{"formula": "CsCuO", "sg": "I4/mmm, tetragonal", "xc": "PET-OMAD-S (machine-learned potential)", "elastic stiffness constant C44 [GPa]": 4.57, "Hill-averaged Poisson ratio": 0.348, "polycrystalline P-wave velocity [km s⁻¹]": 2.817, "aggregate shear-wave velocity V_S [km s⁻¹]": 1.360, "Debye temperature Θ_D from the average sound velocity [K]": 158.5}